Simulation summary

SiC (carborundum) (P3m1, trigonal), +1.5% biaxial strain in the (0001) plane by GW (G₀W₀@PBEsol) → theoretical bandgap energy 2.56 eV [experimental value: unstrained SiC (α (mainly 6H), P63mc): band gap 2.86 eV (298 K)]
B₅N₃P₂ (R3m, rhombohedral) by PET-MAD-S 1.6 (machine-learned potential) → GH 187.7 GPa, Young's modulus (Voigt–Reuss–Hill average) 446.3 GPa, elastic tensor component C11 429.2 GPa, elastic tensor component C12 122.8 GPa, elastic tensor component C13 95.63 GPa, elastic tensor component C33 700.7 GPa
SnGe4Si7 (Cm), +1.5% uniaxial strain along [010] by GGA-PBE → harmonic mean of the directional hole effective masses 0.141 m_e, elastic strain energy 2.019 meV atom⁻¹, uniaxial stress (+ tensile, − compressive) 1.902 GPa
LaY (P3m1, trigonal), +2.25% shear strain between [1-100] and [11-20] by GGA-PBE (remark: doubtful) → average Fermi velocity 2.234 10⁵ m/s
Mo₆Al₇ (R3̄m, rhombohedral) by EAM (force field) (remark: doubtful: it relaxed to a cell whose proportions differ from the given one's by over 8%) → elastic tensor component C44 60.09 GPa, Poisson's ratio νH in the Hill approximation 0.320, longitudinal acoustic velocity (polycrystalline average) 6.531 km/s, transverse sound velocity vt of the polycrystalline aggregate 3.362 km/s, Debye temperature from elastic wave velocities 442.8 K
Ba₃V₂O₇ (I4/mmm, tetragonal) by GGA-PBE → mass per unit volume 6.180 g/cm^3, average distance from each atom to its closest neighbor 2.161 Å, unit cell dimension a 3.984 Å, c lattice constant 21.19 Å, mean V-site bond distance (CN = 6) 1.979 Å
L12 LiAl₃, +1.5% uniaxial strain along [111] by GGA-PBE → N(E) within ~0.2 eV of EF 0.317 states/eV per atom, average Fermi velocity 11.86 10⁵ m/s
La₂Zr₂O₇ (lanthanum zirconium oxide) (Fd3̄m, cubic), +1.5% uniaxial strain along [001] by GGA-PBE → elastic strain energy 2.060 meV atom⁻¹, uniaxial stress (+ tensile, − compressive) 3.087 GPa
ZrTiS₄ (P3̄m1, trigonal), +1.8% shear strain between [0001] and [1-100] by optB88-vdW (remark: without LO-TO splitting) → highest-frequency Γ mode without LO–TO splitting 358 1/cm
SrPbTi₂O₆ (P4/mmm, tetragonal) by HSE03 → theoretical minimum direct energy gap 3.182 eV
Hf₆FeTeS (P6̄, hexagonal) by r²SCAN → formation energy per atom -0.53 eV atom⁻¹
rock-salt silver(I) chloride, +1% biaxial strain in the (001) plane by LDA → static relative permittivity 12.0 [experimental value: unstrained AgCl (Fm-3m): static permittivity 11.2 (298 K, at 1 MHz)]